- orthorhombic Nb$_2$C (Pnma, No. 62), dilute Si dopant: r2SCAN meta-GGA ΔH$_{sol}$(Si on C site) 1.23 eV, C-site substitutional solution enthalpy of Si at solute saturation 3.20 eV, ΔV per Si-for-C substitution 11.4 Å^3
- orthorhombic MoTi$_3$C$_3$ (Cmcm, No. 63), dilute Si dopant: r2SCAN meta-GGA ΔH$_{sol}$(Si on C site) 2.57 eV, C-site substitutional solution enthalpy of Si at solute saturation 3.89 eV, ΔV per Si-for-C substitution 12.2 Å^3
- hexagonal Al$_3$Hf$_3$C$_5$ (P6$_3$/mmc, No. 194), dilute Si dopant: DFT (PBEsol) ΔH$_{sol}$(Si on C site) 1.88 eV, C-site substitutional solution enthalpy of Si at solute saturation 2.06 eV, ΔV per Si-for-C substitution 13.3 Å^3
- rock-salt TaC (Fm$\bar{3}$m, No. 225), dilute Si dopant: r2SCAN meta-GGA ΔH$_{sol}$(Si on C site) 3.65 eV, C-site substitutional solution enthalpy of Si at solute saturation 3.89 eV, ΔV per Si-for-C substitution 11.0 Å^3
- monoclinic VTi$_5$C$_4$ (C2/m, No. 12), dilute Si dopant: r2SCAN meta-GGA ΔH$_{sol}$(Si on C site) 1.10 eV, C-site substitutional solution enthalpy of Si at solute saturation 3.21 eV, ΔV per Si-for-C substitution 11.0 Å^3
- orthorhombic AlZr$_4$C$_2$ (Cmcm, No. 63), dilute Si dopant: r2SCAN meta-GGA ΔH$_{sol}$(Si on C site) -0.35 eV, C-site substitutional solution enthalpy of Si at solute saturation 1.68 eV, ΔV per Si-for-C substitution 14.3 Å^3
- Ta2VC2 (R-3m), dilute Si solute: r2SCAN meta-GGA ΔH$_{sol}$(Si on C site) 2.39 eV, C-site substitutional solution enthalpy of Si at solute saturation 3.30 eV, ΔV per Si-for-C substitution 9.7 Å^3